m-HfO2(001) on a-SiO2, Hf atom (bonded to 6 O at 2.02 to 2.64 Å and 1 Si at 2.69 Å; 1.9 Å from the defect's centre; 1.1 Å into the monoclinic HfO2 from the interface) at an O vacancy (charge -1; spin moment 1 μB; 0.6 Å into the amorphous SiO2 from the interface) in a stack
functional: PBEsol ΔSCF on HSE06 geometries
remark: atoms' shifts narrowly missed their lab check; one small model of the interface; the frozen core made Hf's shifts 21% too large in test molecules
initial-state Hf 4f binding-energy shift with respect to the mean peak position inside the monoclinic HfO2 without the defect: -0.73 eV
core-hole screening contribution to the Hf 4f binding energy shift, referenced to the average over interior sites of defect-free m-HfO2: -0.49 eV